DFT results

O2 Se1 [R$\bar{3}$] by r²SCAN+rVV10 -> magnetic moment 0.00 μB per atom
Ge1 In1 Te2 [R$\bar{3}$m] by anisotropic Eliashberg theory in PBEsol -> superconducting temperature by anisotropic Eliashberg theory 4.5 K